the gas-phase reaction SiCl3(NEt2) → SiHCl3 + EtN=CHMe / r2SCAN-D4//PBE0-D3(BJ) (remark: not checked against measurements) / reaction enthalpy at 298 K: 146.8 kJ/mol
GaN(0001) with adsorbed H, reaction GaH(g) → GaH* (adsorption of a growth species), fractional H surface coverage 0.75, slab supercell with 1.05 nm² surface area per side / rev-vdW-DF2//r2SCAN+rVV10 (remark: not checked against measurements) / adsorption energy (negative if bound): -2.08 eV
RuAl in Pm-3m, substitutional Hf impurity at the Ru site (Hf_{Ru}) / r2SCAN + defect scattering theory (remark: not checked against measurements; may not be converged with the cell's size) / residual resistivity in the dilute limit: 9.42 μΩ cm per at.%
Mo (110), bare, reaction WF6 → WF5* + F*, 1.12 nm² periodic slab, gas held at 10 Pa / transition-state theory on rev-vdW-DF2//r2SCAN+rVV10 (remark: this method missed its lab check on sticking probabilities; a higher saddle may lie on the way; a lower path may exist; the adsorbed molecule has a nearly broken bond) / Arrhenius activation energy of the reaction from the adsorbed state (250 °C): 0.59 eV / log10 of the rate constant of the reaction from the adsorbed state in s⁻¹ (250 °C): 7.0 / log10 of the forward rate per site in s⁻¹, ignoring the reverse reaction (250 °C): 4.1
polar orthorhombic (Pca21) HfO2 with Lu on 12.5% of the cation sites and compensating vacancies on 3.12% of the O sites, stress-free, one quasi-random Hf28Lu4O62 cell, single domain, axis 1 the long one and 3 along the polarization as counted from fluorite / r2SCAN (remark: not checked against measurements) / piezoelectric constant e33: -0.60 C/m² / piezoelectric constant e31: -0.52 C/m² / piezoelectric constant e32: -1.01 C/m² / piezoelectric constant e15: 0.10 C/m² / piezoelectric constant e24: 0.64 C/m²
monoclinic HfO2 in P21/c, Ti on Hf's site next to interstitial H, charge +1, C1 symmetry, local vibrational mode: the highest of 2, mainly a stretch of O-H / PBEsol at r2SCAN's lattice / harmonic wavenumber: 3399 cm-1
gaseous WOCl2, name: dichlorooxotungsten / r2SCAN-D4//ωB97X-D3(BJ) (remark: not checked against measurements) / anion vertical detachment energy: 1.90 eV
bare Cu(111), ordered monolayer of the phosphonic acid C11H25O3P (R-PO(OH)2 → RPO3H* + ½ H2, R = undecyl), 5.21 molecules per nm², 2 per cell / rev-vdW-DF2 (remark: this kind of calculation missed its lab check) / monolayer thickness (from the uncoated surface's top atom to the molecules', not counting H): 15.4 Å
(Al + F)-doped rutile TiO2 (8-f.u. cell, 1 Ti replaced with Al, 1 O replaced with F), lowest-energy arrangement identified, coherent (110) epitaxial film on IrO2, Cm, a ≤ b in the ideal rutile setting, single-domain constant-strain response at 0 K / LDA (remark: the same calculation in r2SCAN+rVV10 missed its lab check; the cell is polar, so this may be a frozen ferroelectric's response; r2SCAN+rVV10 missed a lab check of how strain shifts anatase's soft mode; undoped rutile TiO2 comes out much too soft) / polarization induced by 1 MV/cm (normal to the film, in the softer sense): 7.26 μC/cm² / energy density stored at 1 MV/cm (normal to the film, in the softer sense): 3.59 J/cm³
(0001) surface of β-Si3N4 with 6.0 OH and 6.0 NH groups per square nanometre, reaction Ru(acac)2(CO)2 → Ru(acac)2(CO)* + CO (Ru(acac)2(CO)2 = bis(acetylacetonato)dicarbonylruthenium), 1.50 nm² periodic slab, gas held at 10 Pa / transition-state theory on HSE06-D3(BJ)//r2SCAN+rVV10 (remark: r2SCAN+rVV10 missed its lab check on sticking probabilities; a lower path may exist; the saddle may be that of another motion; the slab has a lower form; with estimated vibrations) / log10 of the rate constant of the reaction from the adsorbed state in s⁻¹ (250 °C): -4.8
melt-quenched amorphous InGaZnO4 (quench rate 3 K/ps), O atom (bonded to 1 In, 1 Ga and 1 Zn; 2.83 Å from the defect) at an O vacancy holding one H (charge -1; as H on metal; the missing O was bonded to 1 Ga and 2 Zn; nearest metals Ga at 1.8 Å, Zn at 2.0 Å, Zn at 2.7 Å, Ga at 3.0 Å and Ga at 3.3 Å) / LAK on r2SCAN geometries (remark: such values missed their lab check; a learned potential made the glass; metals trap two of the electrons, and in HSE06 such forms are almost never as stable as charge +1; includes a lasting rearrangement of the glass) / quadrupole coupling C_Q of ¹⁷O: 4.23 MHz
bare Si(100) in the p(2×2) buckled-dimer reconstruction, GeCl4 adsorbed, simulation cell cross-section 1.18 nm² / optB88-vdW//r2SCAN+rVV10 (remark: not checked against measurements; a lower, reacted state exists) / molecular adsorption energy (negative if bound): -0.59 eV
MoSi2 in I4/mmm, substitutional Rh impurity at the Si site (Rh_{Si}) / r2SCAN + defect scattering theory (remark: not checked against measurements; only the initial slope, as a whole at.% may add far less; may not be converged with the cell's size) / residual resistivity in the dilute limit (averaged over directions): 294 μΩ cm per at.% / residual resistivity in the dilute limit (along a): 347 μΩ cm per at.% / residual resistivity in the dilute limit (along c): 188 μΩ cm per at.%
a-In-Ga-O (cation ratio In:Ga = 1:1), Ga atom (neighbours O at 1.83, 1.84, 1.86 and 1.88 Å; nearest metal In at 2.99 Å; 5.71 Å from the defect) at interstitial H (charge 0; as a hydroxyl; nearest metals Ga at 2.4 Å, Ga at 2.6 Å, In at 2.7 Å, In at 2.8 Å and Ga at 2.8 Å) / HSE06 on r2SCAN geometries (remark: a learned potential made the glass; this form is never the stable one in HSE06) / net s spin on the atom (in its PAW sphere): 0.002 electrons / net p spin on the atom (in its PAW sphere): 0.003 electrons / net d spin on the atom (in its PAW sphere): 0.001 electrons
tetragonal PbTiO3, substitutional Y impurity at the Pb site (Y_{Pb}) / r2SCAN with HSE06 band edges + a polaron self-interaction correction (remark: less sure for a partly filled d or f shell; the host's gap is unsure; this method missed its lab check) / transition level above valence band (+1/0): 2.96 eV / transition level below conduction band (+1/0): 0.09 eV
Ru in P63/mmc, step along [0001] on the (10-10) surface, unreconstructed, terrace ending in a close pair of planes, one layer high, from the vicinal (2-1-10) surface with terraces 4.0 Å wide, second lowest-energy edge termination in PBEsol, whose least coordinated atom is Ru with 5 neighbours / r2SCAN+rVV10 on rescaled PBEsol geometries (remark: this method missed its lab check) / step formation energy per period: 1241 meV / step formation energy per length: 291.7 meV/Å